First-principles data

formula, space group, system, method, remark, result
substitutional S on the Si site at the Si-terminated CoSi2(111)/Ru(0001) coincidence interface, -, "1 solute per 0.86 nm², 7:13 surface unit cell match, twist angle 5.2°, Ru strain 2% and 2%", RPBE, "not checked against measurements; an idealized interface, with no sites tried inside the Ru", "E_seg at the most stable segregation site, relative to a substitutional site in bulk CoSi2 (negative if bound) -0.50 eV"
substitutional Fe on the S site in freestanding 2H-MoS2 monolayer, -, -, rev-vdW-DF2, -, equilibrium charge state at midgap 0.00 e
non-crystalline In–Ga–Zn oxide with [In]:[Ga]:[Zn] = 1:1:4, -, "O atom (bonded to 2 In and 1 Ga; 3.95 Å from the defect) at interstitial H (charge -1; as a hydroxyl; nearest metals Zn at 2.3 Å, In at 2.6 Å, Ga at 2.7 Å, In at 2.8 Å and Ga at 2.8 Å)", LAK on r²SCAN geometries, "such values missed their lab check; a learned potential made the glass; it may ionize in a larger cell; metals trap two of the electrons, and in HSE06 such forms are almost never as stable as charge +1", NQCC C_Q for ¹⁷O 3.44 MHz
"La/Ta co-substituted Pca2₁ Hf0.5Zr0.5O2 (La on 12.5% of cation sites, Ta on 12.5% of cation sites)", -, "σ = 0, Hf12Zr12La4Ta4O64 SQS (one configuration), monodomain, direction 1 = longest axis, direction 3 = +P defined from the fluorite structure", r²SCAN+rVV10, the polar phase is strongly distorted, "clamped-ion piezoelectric stress constant e33 0.45 C/m²; e33, ionic part -3.27 C/m²; clamped-ion elastic stiffness constant c33 431 GPa"
non-crystalline In–Ga–Zn oxide with [In]:[Ga]:[Zn] = 1:3:6, -, "O atom (bonded to 2 Ga and 1 Zn; 3.57 Å from the defect) at interstitial H (charge -1; as H on metal; nearest metals Ga at 1.6 Å, Zn at 1.9 Å, Zn at 2.6 Å, Ga at 2.7 Å and Ga at 3.1 Å)", DFT (r2SCAN), "not checked against measurements; a learned potential made the glass; usually not the lowest form at this charge; without the cell's charged background, about 0.2 eV higher per unit of positive charge; with the core hole its sign may differ", "O 1s XPS binding energy shift (initial-state approximation) referenced to the mean of all O sites in the defect-free film -0.31 eV; O 1s binding energy shift in the initial-state approximation, relative to the same atom without the defect 0.05 eV"
the reaction CF3C(O)O* → CF3CO* + O* on Rh(211), -, -, harmonic transition-state theory on rev-vdW-DF2, this method missed its lab check on barriers, log10 of the rate constant of the forward reaction in s⁻¹ at 200 °C -0.5; log10 of the rate constant of the forward reaction in s⁻¹ at 300 °C 1.7; log10 of the rate constant of the forward reaction in s⁻¹ at 400 °C 3.3; log10 of the reverse reaction rate per site in s⁻¹ at unit coverages and 300 °C 3.4
α-quartz SiO2, P3221, "Al on Si's site next to interstitial Cu, charge +1, spin 1/2, about C1 symmetry, nucleus: Cu with 3 O at 1.86 to 1.99 Å, part of the defect and with the most spin", PBEsol on HSE06 geometries, "transition-metal guests' couplings missed their lab check; much of the isotropic part may be the PAW potential's error; the orbital term is left out, and may be large", copper-63 isotropic hyperfine parameter 34.4 MHz
gas-phase ion-pair formation e⁻ + AlMeBr2 → AlBr2⁻ + CH3⁺ + e⁻, -, -, ωB97M-V//ωB97X-D3(BJ), not checked against measurements, thermochemical onset at 0 K 10.73 eV